{"compound": "Nb2N", "space_group": "P-31m", "system": "Ta migration by the interstitial mechanism", "method": "RPBE on r²SCAN geometries", "remark": "not checked against measurements; a lower, disordered structure isn't counted", "E_int − E_min, with E_int for the true interstitial and E_min for the lowest-energy form, on a host site [eV]": 0.35}
{"compound": "niobium mononitride", "space_group": "P-6m2", "system": "diffusion of interstitial Sb", "method": "r²SCAN", "remark": "not checked against measurements", "E_int − E_min, with E_int for the true interstitial and E_min for the lowest-energy form, on a host site [eV]": 2.12}